Calculated properties

- a-Si₃N₄ surface bearing 4.3 NH₂ groups and 4.3 NH groups per nm², reaction N-H* + MoCl5 → N-MoCl4* + HCl at a full inhibitor layer of butyltrihydroxysilane (bound by Si(nBu)(OH)3 + NH2* → SiC4H11O3* + NH3; 3.4 per nm²), supercell area 1.16 nm², p_gas = 10 Pa: transition-state theory on optB88-vdW//r²SCAN+rVV10 (remark: not checked against measurements; a higher saddle may lie on the way; from a constrained structure, not a true saddle; its edge-sharing tetrahedra may be unusually reactive; its electronic state is in doubt; one patch of a glass that a learned potential made; the separated products may be too high; the slab has a lower form; with estimated vibrations) log10(net TOF / s⁻¹) at 250 °C, without competing reactions -24.3, log10(net TOF / s⁻¹) at 400 °C, without competing reactions -19.4, log10(net TOF / s⁻¹) at 550 °C, without competing reactions -16.2